First-principles data

plutonium dodecaboride (PuB₁₂) [Fm3̄m, #225] by PBEsol+SOC -> computed band gap 0.00 eV